Q: What does dielectric-dependent r²SCAN hybrid on r²SCAN geometries give for the screw-oriented perfect dislocation in germanium (Fd-3m) (Burgers vector 1/2⟨110⟩, line along ⟨110⟩, core structure: glide set, reconstructed with a double period, dipole array with cores 20 Å apart) (remark: not checked against measurements; an electronic state is unsure)?
A: The dislocation energy per unit length, including core and elastic contributions is 0.827 eV/Å.

Task: estimate the DFT-r2SCAN result for the non-dissociated 60° dislocation in zinc selenide (F-43m) (Burgers vector 1/2⟨110⟩, line along ⟨110⟩, glide plane (111), core structure: glide set, with a 5/7 ring and a single period, dipole array with cores 20 Å apart) (remark: not checked against measurements).
Answer: average dislocation energy per unit length for the selenium and zinc cores, core and elastic terms included 0.921 eV/Å, Kb²/4π 0.316 eV/Å and average excess volume per unit length of the Se-core and Zn-core dislocations 0.4 Å³/Å

Task: estimate the HSE06 on r²SCAN geometries result for the screw-oriented perfect dislocation in silicon (Fd-3m) (dislocation with b = 1/2⟨110⟩ lying along ⟨110⟩, lowest-lying core structure located, periodic dipole model, 19 Å between cores) (remark: not checked against measurements; a split core, whose energy depends on the cell; the lowest core is split in two, so its energy depends on the cell).
Answer: dislocation energy per unit length, including core and elastic contributions 0.846 eV/Å

Q: What does HSE06 on r²SCAN geometries give for the vacancy-type Frank partial dislocation in carbon (Fd-3m) (Burgers vector 1/3⟨111⟩, line along ⟨110⟩, fault plane (111), core structure: 5/7 ring, with every atom fourfold, dipole array with cores 11 Å apart) (remark: not checked against measurements)?
A: The E_core + Eel + ESF per unit length of dislocation is 3.941 eV/Å.

Q: What does HSE06 on r²SCAN geometries give for the screw-oriented perfect dislocation in indium arsenide (F-43m) (dislocation with b = 1/2⟨110⟩ lying along ⟨110⟩, lowest-lying core structure located, periodic dipole model, 21 Å between cores) (remark: not checked against measurements; a split core, whose energy depends on the cell; the lowest core is split in two, so its energy depends on the cell)?
A: The dislocation energy per unit length, including core and elastic contributions is 0.599 eV/Å.

Q: What does HSE06 on r²SCAN geometries give for the mixed threading dislocation in aluminum nitride (P63mc) (Burgers vector b = 1/3⟨11-23⟩, ξ ∥ [0001], glide plane (1-100), most stable core structure found, periodic dipole array, core–core distance 17 Å) (remark: not checked against measurements; a split core, whose energy depends on the cell; the lowest core is split in two, so its energy depends on the cell)?
A: The dislocation line energy (core + elastic), average of two unlike cores is 4.265 eV/Å.

Task: estimate the HSE06 on r²SCAN geometries result for the screw-oriented perfect dislocation in silicon carbide (F-43m) (Burgers vector 1/2⟨110⟩, line along ⟨110⟩, core structure: glide set, reconstructed with a double period, dipole array with cores 15 Å apart) (remark: not checked against measurements).
Answer: dislocation energy per unit length, including core and elastic contributions 1.983 eV/Å

Task: estimate the HSE06 on r²SCAN geometries result for the 30° Shockley partial dislocation in boron arsenide (F-43m) (Burgers vector 1/6⟨112⟩, line along ⟨110⟩, glide plane (111), core structure: glide set, with its core atoms paired along the line, dipole array with cores 16 Å apart) (remark: not checked against measurements).
Answer: total energy per unit length of dislocation line, E_core + Eel + ESF, As/B core average 0.691 eV/Å